DFT results

Compound & Space group & System & Method & Remark & Result & observed \\
\hline
cubic Sc$_2$Rh$_6$C & Fm$\bar{3}$m, #225 & - & r²SCAN+rVV10 & - & atomic volume 13.8 Å3/atom & - \\
CsInSiF6 & P3m1 & - & r²SCAN+rVV10 & - & E$_f$ -3.12 eV per atom & - \\
SrCdGeSe₄ & Ama2 & - & r²SCAN+rVV10 & - & computed band-gap energy 1.79 eV & band gap = 1.9 eV (orthorhombic) \\
tetragonal CaSmCoO$_4$ & I4mm, #107 & - & mBJ & 4f levels left out & computed TB-mBJ direct–fundamental bandgap difference ΔE$_g$ 0.25 eV & - \\
monoclinic Na$_2$PtS$_2$ & C2/m, #12 & - & r²SCAN+rVV10 & - & min ω$_{opt}$(Γ) 114 cm⁻¹; top of the phonon spectrum at Γ with the LO–TO correction applied 366 cm⁻¹ & - \\
rhombohedral Li$_4$HgP$_2$ & R$\bar{3}$m, #166 & - & r²SCAN+rVV10 & - & net spin moment 0.00 μ_B/atom & - \\
CaSn2N2 & P-3m1 & - & r2SCAN & - & net spin moment 0.00 μ_B/atom & - \\
Al4O2(BO4)(BO3) & Cmc21 & temperature: 300, bands: hse06, carriers: holes, doping: 19 & r²SCAN's bands fitted to HSE06's (with spin-orbit coupling) & - & HSE06 band gap of the underlying bands, including spin–orbit coupling 7.19 eV & - \\
Rb2Na3Nb5O15 & R3c & - & r²SCAN+rVV10 & - & static k value 42.6 & - \\
monoclinic Na$_2$ZnGeO$_4$ & Pc, #7 & - & r2SCAN & - & largest squared coupling factor of the longitudinal thickness mode 12.3 %; highest longitudinal piezoelectric charge constant 16.9 pC/N; maximum longitudinal piezoelectric constant e$_{33}$ 0.95 C/m²; maximum effective transverse piezoelectric coefficient e$_{31}$,f 1.12 C/m²; highest longitudinal piezoelectric g constant 205.7 mV m/N; maximum energy harvesting figure of merit e$_{31}$,f²/ε 18.9 GPa & - \\
In3SbTe2 & Immm & - & PBEsol & - & intrinsic coherence length ξ$_0$ 5914 nm; electron–phonon coupling constant times mean square phonon energy 48 meV²; intrinsic London penetration depth 40 nm; logarithmically averaged phonon energy ħω_log 9.6 meV; defect-free depairing current density j$_{dp}$ 1 MA/cm² & - \\
tetragonal Cu$_2$HgO$_4$ & I4$_1$/a, #88 & - & r2SCAN & - & ρ 8.38 g/cm³; ΔE vs. competing phases 0 meV per atom; energy of cohesion 3.36 eV per atom & - \\